First-principles data

Compound	Space group	Case	Method	Remark	Result
rhodium aluminide	Pm-3m, no. 221	K_Rh	optB86b-vdW on r2SCAN geometries	not checked against measurements; may not be converged with the cell's size	solution energy (against bulk K and bulk Rh) 6.62 eV
Cu	Fm-3m	Mg-P pair (Mg on Cu's site and P on Cu's site), 108-site supercell	PBEsol on rescaled r2SCAN geometries	the same calculation in r2SCAN missed its lab check on indium's pairs in Cu and Ag	binding energy (of the most stable configuration found, positive if they attract) 0.032 eV
free monolayer of h-BN	-	one impact of a neutral 50 eV Ar atom, incident at 75° from the normal, on a line that passes 1.94 Å from N at the top and 1.56 Å from B at the top, slab at 0 K, depths below the host's highest atom, negative above it	r2SCAN molecular dynamics	one trajectory, not a mean	depth of the projectile (at 0.8 fs) -3.48 Å; depth of the projectile (at 5 fs) -3.31 Å; depth of the projectile (at 9.2 fs) -3.14 Å; depth of the projectile (at 13.4 fs) -2.98 Å; depth of the projectile (at 17.6 fs) -2.81 Å; depth of the projectile (at 21.8 fs) -2.65 Å
Te diffusion along the Σ5 (310)[001] symmetric tilt grain boundary in fcc Rh	-	-	DFT-PBEsol	the same calculation in r2SCAN missed its lab check; may depend on the cell's width	migration barrier of the Te interstitial or interstitialcy (along [001]) 0.61 eV
zinc-blende ZnSe	-	Ge_Se, under the most favourable growth conditions for the dopant, Δμ_Ge = 0 eV and Δμ_Se = -1.7 eV relative to the elemental phases	r2SCAN with HSE06 band edges	not checked against measurements	formation energy with Fermi level at valence band top (charge +3) 1.26 eV
Si adatom on W(211)	-	-	transition-state theory on PBEsol	the same calculation in r2SCAN+rVV10 missed its lab check on barriers	rate per path of hopping in the second easiest direction (25 °C) 1.6e-19 s⁻¹; rate per path of hopping in the second easiest direction (100 °C) 3.5e-13 s⁻¹; rate per path of hopping in the second easiest direction (250 °C) 5.7e-06 s⁻¹; rate per path of hopping in the second easiest direction (400 °C) 0.057 s⁻¹
La2Si2O7 glass	-	reaction Si-O + HBr → Si-Br + H-O of one molecule with one Si-O bond, site selected as typical, Si–O distance 1.66 Å, first shell of 4 O for the attacked Si and 2 Si for the leaving O, Si–O–Si = 118°	r2SCAN+rVV10	a learned potential made the glass	calculated gap of the cell at Γ (before the molecule comes) 4.90 eV; calculated gap of the cell at Γ (with the molecule beside it, before it reacts) 4.77 eV; calculated gap of the cell at Γ (in the product) 4.71 eV
β-Si3N4(0001) with 6.0 OH and 6.0 NH per nm²	-	ordered monolayer of the aminosilane C15H33NSi (O-H* + R-SiMe2(NMe2) → O-SiMe2R* + HNMe2, R = undec-10-enyl), 2 molecules per nm², 1 per cell	r2SCAN+rVV10 on rev-vdW-DF2 geometries	not checked against measurements; the uncoated surface has a lower, rebuilt form	reaction energy per molecule (from the uncoated surface and the gas, negative if favourable) -1.53 eV
glassy HfOF2	-	reaction Hf* + 4 F* + 3 HCOOH(g) → Hf vacancy + HfF(HCOO)3(g) + 3 HF(g) at a top Hf atom (originally bonded to 6 F), periodic surface cell, 1.39 nm² in area	rev-vdW-DF2//r2SCAN+rVV10	r2SCAN+rVV10 missed its lab check on which materials etch; one site of one small amorphous model	overall reaction energy per atom removed 2.88 eV
CaMgSi2O6 glass	-	reaction Mg-O + HF → Mg-F + H-O of one molecule with one Mg-O bond, one typical site: 1.97 Å bond, attacked Mg with 4 O neighbors, leaving O with 1 Si and 2 Mg neighbors, angles to the bond 112° and 125°	PBE0-D3(BJ) on r2SCAN+rVV10 geometries	a learned potential made the glass	calculated gap of the cell at Γ (before the molecule comes) 6.39 eV
ferroelectric orthorhombic hafnium oxide	-	F_O-F_O pair, charge +1, spin 1/2, on the O site with 3 Hf at a mean 2.10 Å and the O site with 3 Hf at a mean 2.10 Å, about C1 symmetry, nucleus: Hf with 7 O at 2.07 to 2.25 Å, 3.18 Å from the atom with the most spin	DD-PBE0 on HSE06 geometries	hardly checked against measurements for such a metal; this charge is never the stable one; the electron may be partly the host's own; the orbital term is left out, and may be large; the isotropic part lacks core polarization	isotropic ¹⁷⁷Hf hyperfine coupling a -7.24 MHz; axial ¹⁷⁷Hf hyperfine coupling b (A∥ = a + 2b) 8.14 MHz
a shorted capacitor of polar (Pca21) Hf0.5Zr0.5O2 (111) between Ru(0001) electrodes	-	6 cation planes thick, ordered alloy, hcp Ru strained to fit the film, abrupt single-domain model, polarization counted from cubic fluorite, with Mg in place of all the outermost cations and 1 O removed for each outermost cation at its top interface, at the bottom electrode	RPBE on r2SCAN+rVV10 geometries	the same calculation in r2SCAN+rVV10 missed its lab check; includes any change in the interface's bonding	change in the electron barrier on polarization switching (pointing away from the electrode minus toward it) -0.22 eV
clean AlN(11-20)	-	reaction AsH3(g) → AsH2* + H* (dissociative adsorption; AsH2 goes to the Al atom and H to the N atom) at two bonded surface atoms (bare Al and bare N), 1.07 nm² cell	r2SCAN+rVV10	-	change in the cell's outward dipole (at the transition state, from the surface before the step) -0.11 e Å; change in the cell's outward dipole (with the products adsorbed, from the surface before the step) -0.33 e Å
interstitial O near the interface of amorphous HfO2 on amorphous In2O3	-	1.7 Å into the amorphous HfO2 from interface 2, bonded to 2 In + 1 O at charge +2, bonded to 2 Hf + 1 In at charge -2	HISS	one site in one model; includes a wider rearrangement of the stack; the defect moves or rebonds away from this site; not converged with the cell's size; the same calculation in HSE06 missed its lab check	effective correlation energy U (charge -1) -0.89 eV
tantalum nitride	Fm-3m, no. 225	freestanding 1.14-nm-thick (111)-oriented thin film, 9-atomic-layer slab with two Ta-terminated surfaces	RPBE on rescaled r2SCAN geometries	this method missed its lab check on elements' work functions	work function 4.76 eV
aqueous-phase Si–Cl cleavage through HF attack on a Si(SiH3)3–Cl cluster representing silicon after halogen etching	-	microsolvated by 4 extra waters, 1 mol/L etchant, associative route	r2SCAN-D4/SMD//B3LYP-D4	this method missed its lab check	Gibbs energy of the reactant complex relative to the separated reactants (25 °C) 25.0 kJ/mol; Gibbs energy of the first transition state relative to the separated reactants (Si-F forms and H transfer, 25 °C) 31.9 kJ/mol; Gibbs energy of the intermediate relative to the separated reactants (adduct, 25 °C) 11.2 kJ/mol; Gibbs energy of the second transition state relative to the separated reactants (Si-Cl breaks, 25 °C) 38.3 kJ/mol; Gibbs energy of the product complex relative to the separated reactants (25 °C) -8.8 kJ/mol
NbF5 adsorbed on Si-terminated NbSi2(10-12) precovered with 9.8 H per nm²	-	1.53 nm² cell	rev-vdW-DF2	this method missed its lab check on clean surfaces; it may split as it lands	adsorption energy (negative if bound) -0.54 eV
the reaction NH3* → NH2* + H* on Mo(321) precovered with 7.2 Br per nm²	-	1.11 nm² cell	rev-vdW-DF2	-	N-H distance in the transition state (breaking bond) 1.40 Å; magnitude of the transition state's imaginary frequency (rigid slab) 1259 cm-1; net Bader charge on the adsorbate in the transition state -0.35 e; zero-point correction to the forward barrier -0.19 eV
an O vacancy with added H near the interface of amorphous Al2O3 on amorphous SiO2	-	2.6 Å into the amorphous Al2O3 from interface 1	DFT-HSE06	one site in one model; includes a wider rearrangement of the stack; an unsure charge correction; not checked against measurements	binding energy (positive if bound) relative to interstitial H 2.1 Å into the amorphous Al2O3 (Fermi level at the CBM of amorphous Al2O3) -0.35 eV
reaction SiH4* → SiH3* + H* on Si-terminated PtSi(011) (axes b < a < c) precovered with 3.8 CH3 per nm²	-	slab area 1.58 × 10⁻¹⁴ cm² per cell	rev-vdW-DF2	this method missed its lab check on clean surfaces' barriers	activation barrier from the adsorbed reactant 0.58 eV; reverse activation barrier from the separately adsorbed products 1.82 eV; energy of the transition state relative to the gas-phase reactant 0.32 eV
cubic Sc2O3	Ia-3	vacancy of O, net spin 1 μB at charge +1 and 0 μB at charge 0	DD-r2SCAN + one-dimensional multiphonon theory with HSE06 coupling	other routes probably dominate; such values missed their lab check badly, and real capture can be far faster	direct multiphonon capture cross-section at 300 K (electron capture at charge +1) 2.2e-17 cm²
amorphous gallium zinc oxide with an atomic Ga:Zn ratio of 1:5	-	Zn atom (bonded to 4 O; to 5 O without the defect; 2.23 Å from the defect) at an O vacancy (charge +2; the missing O was bonded to 4 Zn; nearest metals Zn at 2.0 Å, Zn at 2.2 Å, Zn at 2.6 Å, Zn at 2.9 Å and Zn at 3.3 Å)	DFT-r2SCAN	not checked against measurements; a learned potential made the glass; without the cell's charged background, about 0.2 eV higher per unit of positive charge; with the core hole its sign may differ	initial-state Zn 1s binding-energy shift (relative to its element's mean in the defect-free film) -0.22 eV; initial-state Zn 1s binding-energy shift (relative to the same atom without the defect) 0.33 eV
tantalum disilicide	P6_222, no. 180	Sb_Ta	RPBE on r2SCAN geometries	not checked against measurements	solution energy (against bulk Sb and bulk Ta) 5.69 eV
interstitial O in amorphous InGaZnO4	-	at a site where it rests at charge 0 as a peroxide ion, with O bonded to Ga at 1.95 Å, Ga at 2.16 Å, and O bonded to Zn at 1.99 Å, Ga at 2.03 Å	HSE06 (relaxed in HSE06)	a learned potential made the glass; not checked against measurements, and a related check on crystals missed; one site in one model; includes a lasting rearrangement of the glass	transition level below conduction band (0/-1) -0.11 eV
ScAl	Pm-3m	free-standing 0.51 nm thick (100) film, 3 atomic layers, both faces Al-terminated	RPBE on rescaled r2SCAN geometries	this method missed its lab check on elements' work functions	work function 3.98 eV
hafnium carbide	Fm-3m, no. 225	tin diffusing by the vacancy mechanism, substituting for C, as a complex with a vacant C site	optB86b-vdW on r2SCAN geometries	not checked against measurements	solute-vacancy binding energy (positive if they attract) 0.18 eV
wurtzite GaN	P63mc	In on Ga's site next to Mn on Ga's site, charge -1, spin 5/2, about Cs symmetry, nucleus: Ga with 4 N at 1.90 to 1.96 Å, 3.18 Å from the atom with the most spin, mean of 2 alike	DD-PBE0 on HSE06 geometries	the isotropic part lacks core polarization	isotropic ⁶⁹Ga hyperfine coupling a 8.96 MHz; axial ⁶⁹Ga hyperfine coupling b (A∥ = a + 2b) 0.54 MHz
zinc-blende boron arsenide	-	Be_i, at the lowest point of the migration energy curve	DFT-r2SCAN	not checked against measurements	relaxation volume (charge +2, Fermi level at the valence band top) 7.2 Å³; relaxation volume (charge +2, Fermi level at the conduction band bottom) 5.0 Å³
bare Ir(111) surface	-	band of the C-H stretch of CH bonded to two C, Ir and Ru (one mode per cell) at the reacting site after the step Ru(EtCp)2 → C14H17Ru* + H* (Ru(EtCp)2 dissociates at a C-H bond of an ethyl's CH3), computational cell 1.0 nm² in area	r2SCAN+rVV10	such values missed their lab check in r2SCAN+rVV10; the product may have lower forms	harmonic wavenumber 2562 cm-1; anharmonic wavenumber (Morse estimate) 2384 cm-1; harmonic wavenumber with D in place of H 1889 cm-1
niobium phosphide	I4_1md, no. 109	free-standing [110] NW (diameter 1.58 nm), longitudinal transport at 300 K, one 58-atom Nb29P29 unit per period	PBEsol on rescaled r2SCAN geometries	not checked against measurements; partly reconstructed from the ideal cut; functionals differ widely on its moments	ballistic conductance 5.48 G₀; ballistic conductance per cross-sectional area 0.219 ×10¹⁵ S/m²; ratio to the bulk's ballistic conductance per area 3.05; ratio to the bulk's conductivity (at the same constant relaxation time) 0.983; share of the ballistic conductance in the majority spin channel 52 %
gas-phase reaction CpTa(CO)4 + N2H4 → Ta(NH2NH)(CO)4 + C5H6	-	-	ωB97M-V//ωB97X-D3(BJ)	-	Eckart tunneling factor at the highest transition state (100 °C) 1.8; Eckart tunneling factor at the highest transition state (200 °C) 1.4; Eckart tunneling factor at the highest transition state (300 °C) 1.3; Eckart tunneling factor at the highest transition state (400 °C) 1.2
cubic BN (F-43m) with C on 1.56% of the B sites (1.3×10²¹ cm⁻³)	-	periodic array of neutral dopants, at the undoped r2SCAN lattice, site symmetry 3m, no spin-orbit coupling	HSE06 on r2SCAN geometries	not checked against measurements; one dopant per cell can't show mixed charge states	number of free carriers per dopant in the host's bands 0.00